Computed values

| crystal | system | functional | remark | bond dissociation energy at 0 K [eV] |
|---|---|---|---|---|
| gas-phase dissociation Cu(acac)(NMe3) → Cu(NMe3) + acac | acac: acetylacetonato | r2SCAN-D4//ωB97X-D3(BJ) | not checked against measurements | 4.09 |